{"compound": "amorphous HfO2 surface with an F coverage of 6.7 nm⁻²", "system": "reaction Hf* + F* + Al(CH3)3(g) → Hf(CH3)* + AlF(CH3)2(g) at a top Hf atom (originally bonded to 5 F and 1 O), 1.19 nm² supercell", "method": "r²SCAN+rVV10", "remark": "not checked against measurements; one patch of a glass that a learned potential made; the surface is metastable, as it has a lower form", "reaction energy of the ligand's uptake [eV]": 0.18}